LiPd3H4 (space group Cccm)
functional: r²SCAN
density: 8.08 g/cm^3
energy relative to the most stable decomposition products: 15 meV/atom
cohesive energy: 3.14 eV/atom
Fermi-level density of states: 0.13 per eV per atom

Li2O (space group I4_1/amd, tetragonal)
functional: r²SCAN
density: 1.55 g/cm^3
energy relative to the most stable decomposition products: 100 meV/atom
cohesive energy: 3.88 eV/atom
lab value: Li2O (Fm-3m): density 2013 kg/m³ (298 K), cohesive energy 278.83 kcal/mol (single crystal, atomization enthalpy at 298.15 K)

MgPt (space group P4/mmm)
functional: PBEsol
density: 11.88 g/cm^3
energy relative to the most stable decomposition products: -98 meV/atom
Fermi-level density of states: 0.21 per eV per atom

La12O42TiV13 (space group P1, triclinic)
functional: r²SCAN
density: 6.21 g/cm^3
energy relative to the most stable decomposition products: 12 meV/atom
cohesive energy: 6.67 eV/atom